Simulation summary

We ran PBEsol on cubic Ca4LiB3N6 [Im-3m, cubic] and found that its E_form is -1.21 eV per atom. We ran PBE+D3(BJ) on orthorhombic ordered In0.5Ga0.5N (100) [Pmn21, orthorhombic] (slab thickness = 10.2 Å) and found that its electron affinity (EA) is 4.73 eV. We ran r²SCAN+rVV10 on Sb substituting for Ge in MoGeSi [I4mm] (1 in 9) (remark: doubtful: it includes the strain energy of another functional's geometry) and found that its energy of substitution is 1.34 eV. When a neutral Se-site vacancy (V_Se) (site 2 of 3) in trigonal MoTaSSe3 [P3m1, trigonal] (24-atom cell, μi = μi(pure element)) is calculated with LDA (remark: doubtful: it includes the strain energy of another functional's geometry), the ΔEf is 3.43 eV. We ran r2SCAN on neutral antisite Pd on the Hg sublattice (Pd_Hg) in cubic Pd2SbHg [Fm-3m, cubic] (supercell size: 32 atoms) (remark: doubtful) and found that its density of electronic states g(E) within roughly 0.4 eV on either side of the Fermi level is 0.339 states/eV per atom. We ran HSE06 on Fe substituting for Mo in WMoS4 [P-6m2] (1 in 4) and found that its calculated HOMO-LUMO gap is 0.201 eV and its maximum local spin moment is 2.981 μ_B. When a sheet of CrSe2 is calculated with LDA, the net magnetic moment μ is 0.72 μB per atom. When tetragonal ordered Ba1.5Sr1.5PbS [P-4m2, tetragonal] is calculated with PBE, the lattice constant a is 5.909 angstrom, the lattice constant c is 11.76 angstrom, the volumetric mass density is 4.663 g cm⁻³, the ⟨dNN⟩ is 3.165 angstrom and the average distance between S and its 6 nearest neighbours is 2.950 angstrom. When a Nb dopant on a Ta site (Nb_Ta) in hexagonal WTaS4 [P-6m2, hexagonal] (substituted fraction x = 1/4) is calculated with PBE+D3(BJ), the lattice constant a is 3.226 angstrom, the lattice constant c is 12.02 angstrom, the mean distance between the dopant and its 6 nearest neighbours is 2.453 angstrom and the volume change per atom is -0.149 %. We ran PBEsol on tetragonal AlCuCoTi (110) [P4mm, tetragonal] (slab thickness = 4.0 Å) and found that its ⟨dNN⟩ is 2.394 angstrom, its film thickness measured between the outermost atomic centers is 2.301 angstrom and its smallest interatomic separation is 2.300 angstrom. When orthorhombic PtPdS2 [Pmm2, orthorhombic] is calculated with PBEsol, the lattice constant a is 3.473 angstrom, the cell length b is 6.086 angstrom and the lattice constant c is 6.942 angstrom. When hcp magnesium (0001) [P63/mmc, hexagonal] (slab thickness = 7.7 Å) is calculated with LDA (remark: doubtful: the k-mesh, or the interpolation on it, may be too coarse), the density of electronic states g(E) within roughly 0.2 eV on either side of the Fermi level is 0.431 states/eV per atom. We ran PET-OMAD-S+D3(BJ) (machine-learned potential) on Bi8Te5Se [P2/m] and found that its E_form is -0.19 eV per atom. When orthorhombic CoFeB (110) [Fmmm, orthorhombic] (slab thickness = 7.1 Å) is calculated with PBEsol, the E_vac − EF is 4.56 eV. We ran PBE on the (110) surface of HfZrN2 [P4/mmm] (6.8 Å film) and found that its density of electronic states g(E) within roughly 0.2 eV on either side of the Fermi level is 0.360 states/eV per atom. When Ru3Rh2NiAl6 [C2/m] is calculated with PBEsol, the density of electronic states g(E) within roughly 0.4 eV on either side of the Fermi level is 0.258 states/eV per atom.